Calculated properties

InZr$_2$Mg (space group I4/mmm, No. 139), (100) surface plane, thickness t = 8.7 Å by DFT (r2SCAN) -> mean nearest-neighbour distance 3.052 angstrom, z$_{max}$ − z$_{min}$ of the slab's atomic positions 6.652 angstrom, minimum nearest-neighbour distance 3.014 angstrom
SiSb$_2$Te$_4$ (space group R$\bar{3}$m, No. 166), nanosheet, 2 monolayers by r2SCAN+rVV10 -> mean nearest-neighbour distance 2.954 angstrom, thickness t measured between outermost atomic centres 24.63 angstrom, mean spacing of neighbouring layers 13.88 angstrom
KClF$_2$ (space group R$\bar{3}$m, No. 166), (11$\bar{2}$0) surface plane, thickness t = 10.8 Å by hybrid DFT (HSE06) -> mean nearest-neighbour distance 2.046 angstrom, z$_{max}$ − z$_{min}$ of the slab's atomic positions 8.565 angstrom, minimum nearest-neighbour distance 1.846 angstrom
NbHf$_4$N$_4$ (space group I4/m, No. 87), (001) surface plane, thickness t = 4.5 Å by DFT (r2SCAN) -> mean nearest-neighbour distance 2.183 angstrom, z$_{max}$ − z$_{min}$ of the slab's atomic positions 2.404 angstrom, minimum nearest-neighbour distance 2.173 angstrom
Pd$_5$CoFe$_6$ (space group Immm, No. 71), (001) surface plane, thickness t = 5.6 Å by DFT-PBEsol -> mean nearest-neighbour distance 2.502 angstrom, z$_{max}$ − z$_{min}$ of the slab's atomic positions 3.822 angstrom, minimum nearest-neighbour distance 2.403 angstrom
Ir$_4$ScY$_3$ (space group P4/mmm, No. 123), (110) surface plane, thickness t = 4.6 Å by DFT (r2SCAN) -> mean nearest-neighbour distance 2.744 angstrom, z$_{max}$ − z$_{min}$ of the slab's atomic positions 2.617 angstrom, minimum nearest-neighbour distance 2.614 angstrom
InPdPtSc (space group F$\bar{4}$3m, No. 216), (110) surface plane, thickness t = 4.6 Å by DFT (r2SCAN) -> mean nearest-neighbour distance 2.663 angstrom, z$_{max}$ − z$_{min}$ of the slab's atomic positions 2.618 angstrom, minimum nearest-neighbour distance 2.607 angstrom
ZrHf$_2$Sc$_3$N$_6$ (space group C2/m, No. 12), (010) surface plane, thickness t = 4.8 Å by DFT (r2SCAN) -> mean nearest-neighbour distance 2.190 angstrom, z$_{max}$ − z$_{min}$ of the slab's atomic positions 3.066 angstrom, minimum nearest-neighbour distance 2.172 angstrom